When the 2H-carborundum (112̄0) surface (H-terminated 7.7 Å slab) is calculated with MACE-MPA-0 (machine-learned potential), the surface energy referenced to the bulk and molecular H₂ is -0.368 J/m².
When the (11-20) surface of SnSiGe2 (space group R3m) (4.1 Å film, hydrogen-capped) is calculated with PET-MAD-S 1.6 (machine-learned potential), the surface energy referenced to the bulk and molecular H₂ is 0.345 J/m².
We ran DFT (PBE) on the (11-20) surface of Sn2GeSi (space group P3m1) (6.4 Å film, hydrogen-capped) and found that its surface energy referenced to the bulk and molecular H₂ is 0.165 J/m².
We ran PET-OMat-S (machine-learned potential) on the alpha-elemental tin (111) surface (H-terminated 11.3 Å slab) and found that its surface energy referenced to the bulk and molecular H₂ is 0.346 J/m².
We ran DFT (PBE) on the cubic SnGe (110) surface (space group #216) (H-terminated 4.3 Å slab) and found that its surface energy referenced to the bulk and molecular H₂ is 0.303 J/m².
When the (110) facet of diamond (carbon) (H-terminated 8.8 Å slab) is calculated with DFT (PBEsol) (remark: doubtful: it includes the strain energy of another functional's geometry), the surface energy referenced to the bulk and molecular H₂ is -0.804 J/m².
When the trigonal Sn₂SiGe₃ (112̄0) surface (space group #156) (H-terminated 6.3 Å slab) is calculated with MACE-MPA-0 (machine-learned potential), the surface energy referenced to the bulk and molecular H₂ is 0.264 J/m².
When the (100) surface of SnGeSi (space group Imm2) (6.2 Å film, hydrogen-capped) is calculated with PET-OMat-S (machine-learned potential), the surface energy referenced to the bulk and molecular H₂ is 0.197 J/m².
When the wurtzite tin monocarbide (101̄0) surface (H-terminated 12.3 Å slab) is calculated with MACE-MPA-0 (machine-learned potential), the surface energy referenced to the bulk and molecular H₂ is -0.555 J/m².
When the wurtzite SiGe (101̄0) surface (H-terminated 13.6 Å slab) is calculated with DFT (PBEsol), the surface energy referenced to the bulk and molecular H₂ is 0.246 J/m².
We ran PET-OMat-S (machine-learned potential) on the elemental silicon (111) surface (H-terminated 9.5 Å slab) and found that its surface energy referenced to the bulk and molecular H₂ is 0.063 J/m².
We ran PET-OMAD-S (machine-learned potential) on the orthorhombic SnSi (100) surface (space group #51) (H-terminated 6.4 Å slab) and found that its surface energy referenced to the bulk and molecular H₂ is 0.277 J/m².
We ran LAK on the trigonal SnSi₃ (112̄0) surface (space group #156) (H-terminated 4.0 Å slab) (remark: doubtful: it includes the strain energy of another functional's geometry) and found that its surface energy referenced to the bulk and molecular H₂ is 0.026 J/m².
When the (11-20) surface of SnGeSi4 (space group P3m1) (6.1 Å film, hydrogen-capped) is calculated with DFT-LDA (remark: doubtful: it includes the strain energy of another functional's geometry), the surface energy referenced to the bulk and molecular H₂ is 0.113 J/m².
We ran PET-OMat-S (machine-learned potential) on the monoclinic GeSi₂ (001) surface (space group #12) (H-terminated 11.5 Å slab) and found that its surface energy referenced to the bulk and molecular H₂ is 0.128 J/m².
When the monoclinic GeSi₄ (001) surface (space group #12) (H-terminated 8.3 Å slab) is calculated with DFT (PBE), the surface energy referenced to the bulk and molecular H₂ is 0.395 J/m².
When the orthorhombic SnGe₄Si (100) surface (space group #44) (H-terminated 4.1 Å slab) is calculated with PET-OMat-S (machine-learned potential), the surface energy referenced to the bulk and molecular H₂ is 0.219 J/m².
We ran DFT (PBEsol) on the orthorhombic SnSi₂ (100) surface (space group #74) (H-terminated 4.0 Å slab) and found that its surface energy referenced to the bulk and molecular H₂ is 0.204 J/m².
When the 4H-germanium (0001) surface (space group #194) (H-terminated 13.4 Å slab) is calculated with LAK (remark: doubtful: it includes the strain energy of another functional's geometry), the surface energy referenced to the bulk and molecular H₂ is 0.213 J/m².
We ran DFT (PBEsol) on the tetragonal Si₃GeSn₂ (100) surface (space group #119) (H-terminated 6.2 Å slab) and found that its surface energy referenced to the bulk and molecular H₂ is 0.270 J/m².
We ran DFT (PBE) on the trigonal SnSi₅ (112̄0) surface (space group #156) (H-terminated 4.0 Å slab) (remark: doubtful: it includes the strain energy of another functional's geometry) and found that its surface energy referenced to the bulk and molecular H₂ is 0.108 J/m².
When the rhombohedral Ge₃Si (112̄0) surface (space group #160) (H-terminated 7.9 Å slab) is calculated with PET-OMat-S (machine-learned potential), the surface energy referenced to the bulk and molecular H₂ is 0.202 J/m².
When the trigonal Si₂GeSn (112̄0) surface (space group #156) (H-terminated 6.2 Å slab) is calculated with DFT-LDA (remark: doubtful: it includes the strain energy of another functional's geometry), the surface energy referenced to the bulk and molecular H₂ is 0.168 J/m².
When the tetragonal Ge₅Sn (100) surface (space group #119) (H-terminated 6.2 Å slab) is calculated with MACE-MPA-0 (machine-learned potential), the surface energy referenced to the bulk and molecular H₂ is 0.354 J/m².
When the monoclinic GeSi₃ (010) surface (space group #11) (H-terminated 5.8 Å slab) is calculated with RPBE (remark: doubtful: it includes the strain energy of another functional's geometry), the surface energy referenced to the bulk and molecular H₂ is 0.179 J/m².
When the trigonal GeSi₅ (112̄0) surface (space group #156) (H-terminated 3.9 Å slab) is calculated with DFT (PBE), the surface energy referenced to the bulk and molecular H₂ is 0.149 J/m².